DFT results

Te (R-3), N on Te's site | DD-RSH-CAM | E(0/-) - E_VBM 0.00 eV | E_CBM - E(0/-) 0.70 eV